DFT results

Formula & Case & Functional & Remark & I$_{IR}$ per cell (E ⊥ surface) [km/mol] \\
\hline
SiO$_2$(101) (α-cristobalite, 4.9 single silanols/nm²) & band of the C-C stretch of CH3 bonded to C (mixed with the C-C stretch of CH bonded to two C and Ru; the higher in wavenumber of 2 such; one mode per cell) at the reacting site after the step O-H* + Ru(EtCp)(dmpd) → O-Ru(dmpd)* + EtCpH (dmpd = 2,4-dimethylpentadienyl), in-plane cell area of 1.6 nm² & r2SCAN+rVV10 & not checked against measurements; the product may have lower forms & 1.0 \\